Task: estimate the r2SCAN ΔSCF on r2SCAN+rVV10 geometries result for a Si atom (in Cl2Si; bonded to 2 Cl, and to C and Si of the surface) of reacted SiCl2 (turned into CH3Cl2Si (with CH3 from the slab, on Si)) on α-cristobalite SiO2(101) slab terminated by 2.4 Me3SiO and 2.4 OH groups per nm² of surface (at a coverage of 0.61/nm²) (remark: not checked against measurements; one of several forms of this termination; other products may be lower).
Answer: EB(Si 2p3/2) − EB(Si 2p3/2 of Si bonded to 2 Cl in gas-phase SiCl2) -2.79 eV, Si 2p3/2 CLS in the initial-state approximation, relative to Si bonded to 2 Cl in an isolated SiCl2 molecule -1.25 eV and final-state effect on the Si 2p3/2 core-electron binding energy shift from Si bonded to 2 Cl in gaseous SiCl2 -1.54 eV

Task: estimate the PBEsol ΔSCF on r2SCAN+rVV10 geometries result for a Si atom (bonded to 3 Cl and Si) of intact adsorbed Si2Cl6 on hydroxylated monoclinic ZrO2(-111), with 4.5 bridging OH per nm² (coverage 0.75 per nm²) (remark: not checked against measurements; partly dissociated, with a bond stretched by over 18%; a bond of the surface opens).
Answer: ΔEB(Si 2p3/2) relative to Si coordinated by 3 Cl and one Si in Si2Cl6 gas -2.46 eV